Computed values

## In₂Ga₃AlP₆ [Pmm2]
DFT (PBEsol) results
remark: doubtful
mean electronic relative permittivity: 10.51
mean lattice thermal conductivity at 300 K: 29.71 W/(m K)
mean lattice thermal conductivity at 300 K with a single isotope of each element: 30.19 W/(m K)
long-wavelength refractive index (mean over directions): 3.242

## Co₄AlInGaGe [Pmm2]
PBEsol+SOC results
density of states within about 0.4 eV of the Fermi level: 0.603 states/eV per atom
largest spin moment on one atom: 0.604 μB
largest orbital moment on one atom, in size: 0.030 μB